When KRaBiO4 [I4mm, no. 107] is calculated with DFT (r2SCAN), the convex hull distance ΔE_hull is 0.0 meV per atom, the E_coh is 4.07 eV/atom, the crystal density is 7.19 g/cm^3 and the formation enthalpy with spin-orbit coupling is -1.720 eV/atom. When AgSbS2 [P2/c] is calculated with DFT (r2SCAN), the me* is 0.45 m₀. When MnCoAl2 [I4/mmm] is calculated with DFT (r2SCAN), the maximum sphere-projected spin moment is 3.12 Bohr magnetons. We ran r2SCAN+U on Cs2Ni(SO4)2·6H2O [P21/c] and found that its bulk elastic modulus is 28 GPa. We ran DFT (r2SCAN) on Sr3Ca4Sn3N2 [Cmmm] and found that its elastic stiffness C44 is 30.6 GPa, its elastic stiffness C55 is 49.9 GPa and its elastic stiffness C66 is 37.2 GPa. We ran r2SCAN+rVV10 on MnHf8Te6 [Pmmn, no. 59] and found that its enthalpy of formation is -0.69 eV/atom. We ran r2SCAN+rVV10 on CoPd3Te8 [C2/m] and found that its closest Co–Te contact distance is 2.56 angstrom and its closest Pd–Te contact distance is 2.68 angstrom. We ran DFT (r2SCAN) on TbHoCF2 [P3m1] and found that its splitting of the top two valence bands is 0.00 eV. When AcSbS3 [P2_1/m, no. 11] is calculated with r2SCAN+rVV10, the closest Sb–S contact distance is 2.41 angstrom and the closest Ac–S contact distance is 3.07 angstrom. When In4Se3S [Pmn2_1, no. 31] is calculated with r2SCAN+rVV10, the V/N is 32.1 Å³/atom. We ran DFT (r2SCAN) on CuMgScSe3 [Cmcm, no. 63] and found that its rigidity modulus is 19.7 GPa, its Young's modulus E is 53.4 GPa, its Poisson's ratio is 0.35, its crystal density is 5.06 g/cm^3, its bulk modulus B is 60.1 GPa and its A^U is 4.3. When NaReO2F2 [Cmcm, no. 63] is calculated with DFT (r2SCAN), the electronic density of states at the Fermi level N(EF) is 0.20 per eV per atom.